Si(110) covered by a monolayer of hydrogen (one atom bound to each uppermost Si), (tert-butyl)phosphine adsorbed, 1.25 nm² supercell; r²SCAN+rVV10; shift in the slab cell's dipole moment caused by adsorption (positive end towards vacuum counted as positive) 0.23 e Å; shift in the adsorption energy due to zero-point vibrations 0.01 eV; harmonic adsorption entropy at 250 °C and 1 bar -148 J/(mol K)
α-cristobalite-type SiO2(101) with a surface fluorine concentration of 4.9 × 10¹⁸ atoms m⁻², N atom (bonded to 2 C, and to Si of the surface) of intact adsorbed pyridine, at a coverage of 0.61/nm²; HSE06 ΔSCF on r²SCAN+rVV10 geometries (remark: its lab check passed, but had no case like this); N 1s XPS binding energy referred to the vacuum level of the surface before adsorption and calibrated to a single measured peak 406.39 eV
the gas-phase dissociative ionization e⁻ + SiHF → SiH⁺ + F + 2 e⁻; CCSD(T)//ωB97X-D3(BJ) (remark: not checked against measurements); thermodynamic threshold energy at 0 K 14.08 eV
amorphous InGaZnO_x (In/Ga/Zn molar ratio 1/1/2), Ga atom (bonded to 4 O at 1.84 to 1.88 Å), defect-free, melt-quenched sample 4; LAK on r²SCAN geometries (remark: such values missed their lab check; a learned potential made the glass); ⁷¹Ga quadrupolar coupling constant C_Q -10.7 MHz
(2×2)-O/Ru(0001) (0.25 ML, hcp hollow), surface Ru atom (bonded to O and 9 Ru, and to Ga of the adsorbate; 1.1 Å below the adsorbate-free surface's top heavy atom; one of 3 alike) beside reacted GaEt3 (split into C4H10Ga (on Ru) and C2H5 (on Ru)), at a coverage of 0.99/nm²; r²SCAN on r²SCAN+rVV10 geometries (remark: other products may be lower); ground-state partial charge on Ru from Bader analysis 0.18 e; Bader charge of Ru with the core hole (hole charge included) -0.12 e; highest minus lowest initial-state Ru 3d5/2 core-level shift (CLS) among like atoms 0.19 eV
a-InGaO (In:Ga = 1:2), O atom (bonded to 1 In and 2 Ga; 3.59 Å from the defect) at interstitial H (charge +1; as a hydroxyl; nearest metals Ga at 2.4 Å, Ga at 2.4 Å, Ga at 2.7 Å, Ga at 2.8 Å and Ga at 3.0 Å); DFT (r2SCAN) (remark: such values missed their lab check; a learned potential made the glass; includes a lasting rearrangement of the glass); C_Q(¹⁷O) 4.58 MHz; asymmetry parameter of the nuclear quadrupole interaction 0.34
clean (110) surface of molybdenum, Si atom (bonded to 4 Mo of the surface) of reacted SiCl2 (split into Si (on Mo) and 2 × Cl (on Mo)), at a coverage of 0.89/nm²; r²SCAN+rVV10 (remark: other products may be lower); closest Si–Mo contact distance to the surface 2.43 Å; longest Si–Mo(surf) bond length 2.77 Å; height relative to the topmost heavy atom of the surface before adsorption 1.8 Å
lone Pt atom on a free-standing graphene membrane with a 21.8° tilt grain boundary consisting of pentagons and heptagons, at the top of the penetration barrier; r²SCAN+rVV10 (remark: the spin state depends on the k-mesh); local magnetic moment on the Pt atom from Hirshfeld partitioning 0.25 Bohr magnetons; net magnetic moment (spin) 1.38 Bohr magnetons
gaseous Hf(OH)3, name: trihydroxohafnium; binary-encounter-Bethe (BEB) theory on Hartree-Fock orbitals with an ωB97M-V threshold (remark: not checked against measurements; Hartree-Fock's electronic state may differ from DFT's); total EI cross section (8 eV) 0.314 Å²; total EI cross section (10 eV) 0.733 Å²; total EI cross section (12 eV) 1.07 Å²; total EI cross section (15 eV) 1.89 Å²; total EI cross section (20 eV) 3.74 Å²; total EI cross section (30 eV) 6.49 Å²
hydroxylated alpha-Al2O3 (0001) carrying 15.3 × 10¹⁴ bridging OH/cm², band of the O-H stretch of hydrogen-bonded OH bonded to two Al (the 3rd highest in wavenumber of 3 such; one mode per cell) at the reacting site after the step O-H* + MoF6 → O-MoF5* + HF, cell area 1.4 nm²; DFT (PBEsol) (remark: the product may have lower forms); mean bond length ⟨r⟩ of the stretching bonds 0.983 Å
β-Si3N4(0001) slab with surface densities of 6.0 nm⁻² for Cl and 6.0 nm⁻² for NH, reaction Cl* + SiMe3(NMe2) → NMe2* + SiMe3Cl (SiMe3(NMe2) = (dimethylamino)trimethylsilane), 1.50 nm² supercell; optB88-vdW//r²SCAN+rVV10 (remark: r2SCAN+rVV10 missed its lab check on barriers; the saddle covers only part of the step); activation barrier from the adsorbed state 3.54 eV; ΔE_TS (vs. separated reactants) 2.97 eV
gas-phase reaction Mo(iBu)F5 → MoF5 + iBu; a collision-limit estimate on ωB97M(2)//PBE0-D3(BJ) (remark: not checked against measurements); log10 of the upper-bound first-order rate constant (s⁻¹) in the high-pressure limit at 200 °C 8.3; log10 of the upper-bound first-order rate constant (s⁻¹) in the high-pressure limit at 300 °C 10.5; log10 of the upper-bound first-order rate constant (s⁻¹) in the high-pressure limit at 400 °C 12.0
amorphous InGaZnO_x (In/Ga/Zn molar ratio 5/1/6), Ga atom (bonded to 5 O; 3.97 Å from the defect) at interstitial H (charge -1; as a hydroxyl; nearest metals Zn at 2.1 Å, In at 2.4 Å, Zn at 2.5 Å, Zn at 2.6 Å and Zn at 2.9 Å); LAK on r²SCAN geometries (remark: such values missed their lab check; a learned potential made the glass; the structure isn't a minimum in HSE06; it may ionize in a larger cell; metals trap two of the electrons, and in HSE06 such forms are almost never as stable as charge +1; includes a lasting rearrangement of the glass); ⁷¹Ga quadrupolar coupling constant C_Q 10.2 MHz
gas-phase silylation Al(CH3CH(CH3)O)(CH3)2 + Si2H6 → Al(SiH3)(CH3)2 + SiH3OCH(CH3)2; ωB97X-D3(BJ); bond length r(Al–O) (reactant 1, reacting bond) 1.70 Å; Al–O Mayer bond order in the first reactant (reacting bond) 1.14; Hirshfeld charge q_Al in reactant 1 0.61 e; length of the reacting Si–Si bond in the second reactant 2.33 Å; second-reactant Si–Si Mayer bond order for the bond that reacts 0.95; Hirshfeld partial charge on Si at the reaction site of the second reactant 0.2 e
amorphous In-Ga-Zn oxide (In:Ga:Zn = 3:1:1), O atom (neighbours Ga at 1.89 Å (which has 4 O), Zn at 1.97 Å (3 O), Zn at 2.09 Å (5 O), In at 2.16 Å (5 O); 2.58 Å from the defect) at an O vacancy (charge +2; the missing O was bonded to 2 In and 2 Zn; nearest metals In at 2.2 Å, In at 2.3 Å, Zn at 2.4 Å, Zn at 2.8 Å and Zn at 3.0 Å); HSE06 on r²SCAN geometries (remark: such values missed their lab check; a learned potential made the glass); C_Q(¹⁷O) 2.63 MHz; asymmetry parameter of the nuclear quadrupole interaction 0.20
splitting of the Si–Si linkage of SiH3-SiH3 (a cluster representing silicon) by HF dissolved in water, 3 additional explicit H₂O, etchant at 1 mol L⁻¹, associative reaction path; ωB97M-V/SMD//B3LYP-D4 (remark: this method missed its lab check); ΔG‡ component at 25 °C from the electronic energy in vacuum 123.8 kJ/mol; ΔΔG‡_solv (continuum model, 25 °C) -54.7 kJ/mol; zero-point energy contribution to the Gibbs free energy of activation at 25 °C -3.5 kJ/mol; thermal contribution to the activation enthalpy (excluding zero-point energy) at 25 °C 1.2 kJ/mol; −TΔS‡ at 25 °C 41.4 kJ/mol
neutral hydrolysis of the P–O bond in PO(OH)2-OPO(OH)2 (a cluster model of phosphosilicate glass) in aqueous solution, microsolvated by 3 additional waters, in pure water, direct adduct-free channel; r²SCAN-D4/SMD//B3LYP-D4 (remark: this method missed its lab check; the change with temperature is unreliable); log10 of the Eyring rate constant per bond (s⁻¹) in pure water at 80 °C -2.4; log10 of the Eyring rate constant per bond (s⁻¹) in pure water at 160 °C 0.4
twin boundary on the (30-31) plane of WC-type TaN; DFT (r2SCAN); minimum N-N internuclear distance 2.49 Å; minimum N–Ta separation 2.07 Å; minimum Ta-Ta internuclear distance 2.87 Å
the aqueous oxidation of the Ge-Ge bond of GeH2(GeH3)-GeH3 (a cluster model of germanium) by H2O2 with HF, 3 further explicit waters, etchant at 1 mol/L, its parts already together, one-step oxidation; ωB97M-V/SMD//B3LYP-D4 (remark: this method missed its lab check; B3LYP-D4 and ωB97M-V disagree, so the saddle may be misplaced; probably too high, as this functional overestimates saddles with a long O-O bond; ωB97M-V's barriers for Ge and SiGe are far above those from measured etch rates); Gibbs free energy barrier at 25 °C (largest rise from the reactants or any preceding minimum) 170.8 kJ/mol; decadic logarithm of the Eyring–Polanyi rate per bond in s⁻¹ at 25 °C with the pre-formed etchant complex at 1 mol dm⁻³ -17.1
the gas-phase dissociative ionization e⁻ + LuBr3 → LuBr2⁺ + Br + 2 e⁻; r²SCAN-D4//ωB97X-D3(BJ) (remark: not checked against measurements); thermodynamic threshold energy at 0 K 11.50 eV
dissociative electron attachment to gas-phase Pt(CO)2(NH3) producing Pt(CO)2⁻ and NH3; PBE0-D3(BJ)//ωB97X-D3(BJ) (remark: not checked against measurements); thermodynamic threshold energy at 0 K -0.55 eV
gaseous Hf(SMe)4, name: tetrakis(methanethiolato)hafnium; binary-encounter-Bethe (BEB) theory on Hartree-Fock orbitals with an ωB97M-V threshold (remark: not checked against measurements; Hartree-Fock's electronic state may differ from DFT's); total EI cross section (70 eV) 30.1 Å²; total EI cross section (100 eV) 28.6 Å²; total EI cross section (200 eV) 21.8 Å²; total EI cross section (500 eV) 12.4 Å²; total EI cross section (1000 eV) 7.46 Å²
amorphous In-Ga-Zn oxide (In:Ga:Zn = 1:2:1), O atom (bonded to 1 In, 1 Ga and 1 Zn; 2.85 Å from the defect) at interstitial H (charge +1; as a hydroxyl; nearest metals Zn at 2.3 Å, Ga at 2.5 Å, In at 2.7 Å, Zn at 2.8 Å and Ga at 3.0 Å); DFT (r2SCAN) (remark: such values missed their lab check; a learned potential made the glass; includes a lasting rearrangement of the glass); C_Q(¹⁷O) 5.53 MHz; asymmetry parameter of the nuclear quadrupole interaction 0.41
near-interfacial V_O in a stack of nitrided SiO2 on the polar basal planes of 4H-SiC, 0.4 Å into the amorphous SiO2 from interface 1, the Si face, (0001), of 4H-SiC against nitrided SiO2, total charge 0, reaction: Si-Si + H2 → Si-H + H-Si; r²SCAN+rVV10 (remark: one path at one site in one model; may include a change elsewhere in the stack; not checked against measurements); activation energy of the forward reaction 1.83 eV; reverse activation energy 2.17 eV; E_FS − E_IS -0.34 eV